crystal; functional; remark; BDE at 0 K [eV]
cleavage of the MoBr3–O bond in gas-phase MoOBr3; ωB97M-V//ωB97X-D3(BJ); "not checked against measurements; unsure, as CCSD(T) disagrees"; 5.85
the gas-phase dissociation Ru(O)H → RuH + O; B2GP-PLYP-D3(BJ)//ωB97X-D3(BJ); not checked against measurements; 5.11